First-principles data

Ba6N2AsP (space group Fm-3m)
functional: vdW-DF-cx
remark: doubtful: the cell and its end members may not have kept one structure
Ba3NAs–Ba3NP mixing energy (Pm-3m endmembers as reference): 0.593 meV atom⁻¹